Computed values

Si (elemental silicon) (space group Fd-3m), O dopant on the Si lattice site at the positive (interstitial) Frank partial, Burgers vector 1/3⟨111⟩, line along ⟨110⟩, fault plane (111), core structure: 5/7 ring, with every atom fourfold, one defect per 15.4 Å of line by DFT-r2SCAN → nearest-neighbor distance of O at the dislocation core, charge state 0 1.71 Å, Löwdin charge on O at the dislocation core in charge state 0 -0.76 e, distance of the lowest-energy site from the dislocation core centre, charge state 0 0.9 Å, excess Voronoi cell volume in the defect-free core at its preferred segregation site (charge state 0) -2.9 %
cubic BAs (space group F-43m), Si migration by the interstitial mechanism, path: the lowest for long-range travel, charge 0 by DFT-r2SCAN (remark: a rival form or path lies close; not checked against measurements) → volume of migration, defined as +∂E_m/∂p -2.3 Å3, minimum ∂E_m/∂ε_biax over orientations, (001) plane, tensile strain positive -19 meV/%, strain derivative of the migration barrier for biaxial strain in the (001) plane (tensile positive), maximum over orientations 132 meV/%, minimum strain derivative of the migration barrier over orientations, uniaxial stress along [110] (tensile strain positive) -105 meV/%, upper limit over orientations of the slope of hopping barrier versus tensile strain, uniaxial loading along [110] 96 meV/%
gaseous GaHBr, name: bromohydridogallium by binary-encounter-Bethe (BEB) theory on G0W0 levels//ωB97X-D3(BJ) (remark: not checked against measurements) → total electron-impact ionization cross section at 10 eV 0.182 Å², total electron-impact ionization cross section at 12 eV 0.772 Å², total electron-impact ionization cross section at 15 eV 2.22 Å², total electron-impact ionization cross section at 20 eV 4.31 Å², total electron-impact ionization cross section at 30 eV 6.62 Å², total electron-impact ionization cross section at 50 eV 8.11 Å²
Ti (titanium) (space group P63/mmc), unsupported nanowire of diameter 0.44 nm with its axis along [0001], made, 4-atom repeat unit by RPBE on rescaled r2SCAN geometries (remark: a lower magnetic state may have been missed; another spin state competes) → max. site magnetic moment 0.53 Bohr magnetons, minimum local magnetic moment (negative if antiparallel to the largest) 0.04 Bohr magnetons, net magnetic moment per 4-atom cell (sum of atomic moments) 1.63 Bohr magnetons
amorphous SiO2 with 1.4 free OH per nm², one impact of a neutral 50 eV Ar atom, incident at 30° from the normal, on a line that passes 1.65 Å from O 0.6 Å below the top and 1.90 Å from Si 1.2 Å below the top, slab at 0 K, at the moment of the greatest force on the projectile by RPBE on r2SCAN geometries (remark: not checked against measurements; one trajectory, not a mean; a learned potential made the glass) → E_pot − E_pot(slab at rest, projectile at ∞) 23.48 eV
Ir(CH2CHCH2) adsorbed on the mixed aluminum/iridium-terminated (110) face of IrAl already covered with 5.9 AlCl species per square nanometer, slab cell with a surface area of 1.02 nm² by rev-vdW-DF2 (remark: an adsorbed state may be short-lived) → sum of net atomic Bader charges over the adsorbate -1.93 e, change in surface work function after adsorption -0.22 eV, largest harmonic frequency of the adsorbed species 3108 1/cm
WF6 adsorbed on GaAs(100)-(2×2), ending in As dimers with one H each, coverage 0.78 per nm², intact by r2SCAN+rVV10 → substrate deformation energy E_def,sub 0.25 eV, molecular deformation energy on adsorption 1.17 eV, interaction term of the adsorption energy, with adsorbate and surface in their deformed geometries -1.82 eV, adsorption energy contribution from nonlocal vdW correlation -0.34 eV
wurtzite AlN (space group P63mc), S on N's site next to Zr on Al's site, charge 0, spin 1, about C3v symmetry, nucleus: Al with 4 N at 1.89 to 1.92 Å, 4.38 Å from the atom with the most spin by PBEsol on HSE06 geometries → quadrupole coupling constant C_Q(²⁷Al) 3.45 MHz, Voronoi atomic spin population ρ 0.013 electrons
hydroxylated α-Al2O3(0001) slab carrying 15.3 bridging OH groups per square nanometer of surface, surface Al atom (bonded to 5 O; 1.4 Å below the adsorbate-free surface's top heavy atom; one of 2 alike) beside reacted MoCl5 (turned into Cl5HMoO (with OH from the slab, with no bond to the surface)), adsorption density 0.73 nm⁻² by r2SCAN ΔSCF on r2SCAN+rVV10 geometries (remark: its lab check passed, but had no case like this; other products may be lower) → Al 2p3/2 binding energy shift relative to the substrate peak 0.41 eV, initial-state term of ΔE_B(Al 2p3/2) relative to the substrate line 0.28 eV, core-hole screening contribution to the Al 2p3/2 BE shift relative to the substrate signal 0.13 eV
4H-carborundum (space group P63mc), Al_Si-Be_Si, 4H polytype, charge 0, spin 1/2, on the hexagonal site of Si and the quasi-cubic site of Si, about Cs symmetry, nucleus: Be with 2 C at 1.74 to 1.80 Å, part of the defect, 2.08 Å from the atom with the most spin by DD-PBE0 on HSE06 geometries (remark: the ground state is unsure; may be spin-contaminated) → ⁹Be isotropic hyperfine interaction constant a 6.15 MHz, ⁹Be dipolar HFC constant A_dip (A∥ = A_iso + 2A_dip) 1.36 MHz, ⁹Be nuclear quadrupolar coupling constant C_Q -1.49 MHz, Voronoi atomic spin population ρ 0.083 electrons
Mo3Si (trimolybdenum silicide) (space group Pm-3n), Al_i defect by PBEsol on r2SCAN geometries (remark: not checked against measurements; it pushes an atom of Si off its site) → solution energy of Al relative to bulk Al 6.04 eV
ZnO (zinc monoxide), As_Zn defect, total spin moment of 1 μB in the +2 charge state and 0 μB in the +1 charge state by DFT-r2SCAN (remark: one charge is never the lowest (negative U); from an extrapolated curve; such values missed their lab check) → Franck–Condon relaxation energy in charge state +2 after a vertical transition from charge state +1 1.13 eV, Franck–Condon relaxation energy in charge state +1 after a vertical transition from charge state +2 1.04 eV
gas-phase dissociative ionization e⁻ + Mo(CO)(PMe3) → Mo(CO)⁺ + PMe3 + 2 e⁻ by CCSD(T)//ωB97X-D3(BJ) (remark: not checked against measurements; a large triples correction) → thermochemical threshold E_th(0 K) 8.02 eV
baddeleyite-type hafnium(IV) oxide, N_O-Vac_O, first O site 4-coordinate by Hf, mean 2.20 Å, second O site 3-coordinate by Hf, mean 2.08 Å, spin-only moments 0 μB (charge +1) and 1 μB (charge 0) by DD-r2SCAN (remark: the host also self-traps holes; such barriers missed their lab check, and real ones can be far lower) → E_b,p (classical, CC diagram, q = 0 before capture) 2.49 eV, Marcus barrier for valence-band hole capture by the 0 charge state 2.19 eV
clean Rh(111), band of the antisymmetric deformation of CH3 bonded to two Rh (mixed with the umbrella of CH3 bonded to two Rh; the higher in wavenumber of 2 such; one mode per cell) at the reacting site after the step AlMe3 → AlMe2* + Me*, 1.0 nm² per periodic cell by DFT-PBEsol (remark: such values missed their lab check in r2SCAN+rVV10; the product may have lower forms) → harmonic frequency 1486 1/cm
the aqueous oxidation of the Si-Si bond of SiH(OH)-Si on an edge of a ten-atom cage cut from silicon and capped with H, as on a (100) face (a cluster model of silicon) by H2O2 with NH3, 3 further explicit waters, etchant at 1 mol/L, its parts already together, multistep oxidation by ωB97M-V/C-PCM//B3LYP-D4 (remark: this method missed its lab check) → ΔG‡(25 °C, largest rise from reactants or any earlier minimum) 56.2 kJ mol⁻¹, log₁₀(k_TST/s⁻¹) per bond (25 °C, [preassociated etchant] = 1 M) 2.9